Calculated properties

Task: estimate the optB88-vdW result for paraelectric CDP.
Answer: theoretical band-gap energy 5.31 eV

Task: estimate the PBE0 result for pyrochlore yttrium dititanate (Fd-3m) (structure from r2SCAN relaxation).
Answer: theoretical band-gap energy 5.25 eV

Q: What does HSEsol give for IrAs3 (Im-3)?
A: The theoretical band-gap energy is 0.74 eV.

Q: What does r2SCAN0 give for strontium chromium oxide (Sr3Cr2O8) (R-3m)?
A: The theoretical band-gap energy is 3.41 eV.

Task: estimate the PBE0 result for osmium(IV) oxide (P4_2/mnm).
Answer: theoretical band-gap energy 1.24 eV

Q: What does evGW0 give for iridium(IV) sulfide (Pnma) (structure from r2SCAN relaxation)?
A: The theoretical band-gap energy is 1.06 eV.
Experimentally, IrS2 (Pnma) has an optical gap of 0.9 eV (298 K).

Q: What does MS2 give for strontium dihydroxide (Pnma)?
A: The theoretical band-gap energy is 4.44 eV.

Q: What does r²SCAN give for tetragonal TlInTe2 (I4/mcm)?
A: The theoretical band-gap energy is 0.92 eV.
In experiments on it, the band gap is 0.86 eV (indirect).